PBE predicts that GaFe3O6 [R3, rhombohedral] (ε_biax = +0.5% in the (0001) plane) has a volume of 10.2 Å³/atom.

PBE gives Sn2ZrSr3O9 [Cmmm, orthorhombic] (ε_biax = -1% in the (010) plane) a calculated smallest direct gap of 2.964 eV.